Compound, Space group, System, Theory, Remark, ⁹¹Zr isotropic hyperfine coupling constant [MHz]
monoclinic ZrO₂, P2₁/c, "Sc-for-Zr substitution paired with an interstitial H atom, charge -1, spin 1/2, about C1 symmetry, nucleus: Zr with 7 O at 2.09 to 2.26 Å, 3.35 Å from the atom with the most spin", r2SCAN on HSE06 geometries, "hardly checked against measurements for such a metal; this charge is never the stable one; much of the isotropic part may be the PAW potential's error; the isotropic part is numerically unsure by about 3 MHz; the orbital term is left out, and may be large; the isotropic part lacks core polarization; in a test radical the isotropic part was over 25% off the all-electron value", 24.0
ZrHfO₄, Pc, "Ta-for-Hf substitution paired with an interstitial H atom, polar orthorhombic phase, Hf and Zr in alternate (001) planes, charge +1, spin 1/2, about C1 symmetry, nucleus: Zr with 7 O at 2.04 to 2.25 Å, 3.46 Å from the atom with the most spin", hybrid DFT (HSE06), hardly checked against measurements for such a metal; this charge is never the stable one; the isotropic part is numerically unsure by about 3 MHz; the isotropic part lacks core polarization, -11.2